| Compound | Space group | Functional | Calculated energy band gap [eV] |
|---|---|---|---|
| SnTiO4 (tin titanium oxide) | I4_1md | HSE | 3.27 |